Simulation summary

- Br-doped ZnSe (F-43m, 6.9×10²⁰ cm⁻³, 3.12% of Se sites substituted), neutral dopants arranged periodically, fixed undoped r2SCAN cell, without spin-orbit interaction: r2SCAN meta-GGA (remark: the same calculation in HSE06 missed its lab check) computed bandgap shift upon doping, measured between the host-like band edges -0.005 eV
- a-SiO2 on a-InGaZnO4 (model 2), In atom (bonded to 1 H at 1.91 Å and 5 O at 2.08 to 2.37 Å; bonded to the added H; 2.6 Å into the amorphous InGaZnO4 from the interface) at an O vacancy with added H (charge +1; 1.0 Å into the amorphous InGaZnO4 from the interface) in a stack: HSE06 ΔSCF (remark: atoms' shifts narrowly missed their lab check; one small model of the interface; includes a wider rearrangement of the stack) In 3d binding energy shift relative to the average inside the defect-free amorphous InGaZnO4 0.46 eV
- gas-phase ion-pair formation e⁻ + SnH(NMe2) → SnH⁻ + NMe2⁺ (rearranged) + e⁻: PBE0-D3(BJ)//ωB97X-D3(BJ) (remark: not checked against measurements) thermodynamic threshold (T = 0 K) 7.28 eV
- cubic Y2O3 (Ia-3), Fe on Y's site, charge -2, spin 3/2, on the Y site with 6 O at a mean 2.28 Å, about C1 symmetry: DD-PBE0 on HSE06 geometries N↑ − N↓ summed over all Fe atoms 3.24 electrons, N↑ − N↓ summed over all O atoms -0.03 electrons, N↑ − N↓ summed over all Y atoms -0.21 electrons
- alpha-cristobalite SiO2 (101) surface carrying 4.9 × 10¹⁴ single silanols/cm², band of the O-H stretch of weakly hydrogen-bonded OH bonded to Si (the lower in wavenumber of 2 such; 2 modes per cell) at the reacting site before the step O-H* + SiMe3(NMe2) → O-SiMe3* + HNMe2, 1.6 nm² per periodic cell: r²SCAN+rVV10 mean internuclear distance r of the bonds taking part in the stretch 0.968 Å, Cartesian harmonic force constant k coupling the two atoms along their bond 47.1 eV/Å², hydrogen-to-oxygen distance in the hydrogen bond 2.30 Å
- c-silicon, Cr at an interstitial site neighboring a Zn substitutional (Cr_i–Zn_Si), charge +1, spin 3/2, about C3v symmetry, nucleus: Cr with 1 Zn at 2.45 Å and 9 Si at 2.57 to 2.87 Å, part of the defect and with the most spin: HSE06 hybrid DFT (remark: not checked against measurements; may be spin-contaminated) CQ(⁵³Cr) -0.12 MHz
- single Cr adatom at a close-packed step on vicinal Au(100): transition-state theory on PBEsol with r²SCAN+rVV10's prefactor (remark: the same calculation in r2SCAN+rVV10 missed its lab check on barriers; the prefactor is assumed, and may be tenfold off) per-path rate constant for interlayer exchange down the step at 25 °C 2.3e+06 s⁻¹, per-path rate constant for interlayer exchange down the step at 100 °C 4.2e+07 s⁻¹, per-path rate constant for interlayer exchange down the step at 250 °C 1.1e+09 s⁻¹, per-path rate constant for interlayer exchange down the step at 400 °C 7e+09 s⁻¹
- isolated Co adatom on Al(111) whose top layer contains Cu at a fraction of 1/4: transition-state theory on r²SCAN+rVV10 (remark: not checked against measurements; a lower site may have been missed; the adatom is metastable, as it's lower once it enters or rearranges the surface; functionals disagree on its spin; the added element's arrangement is assumed; the prefactor is assumed, and may be tenfold off; only a scale, as the barrier is under 3 kT) per-path rate constant for adatom exchange with a surface atom at 100 °C 6.3e+11 s⁻¹, per-path rate constant for adatom exchange with a surface atom at 250 °C 1.8e+12 s⁻¹, per-path rate constant for adatom exchange with a surface atom at 400 °C 3.5e+12 s⁻¹